Calculated properties

dissociation of adsorbed HI into H* and I* on Mo(110) at an I precoverage of 6.2 nm⁻², 1.12 nm² surface supercell by RPBE//rev-vdW-DF2 => activation barrier for the back reaction starting from separately adsorbed products 2.16 eV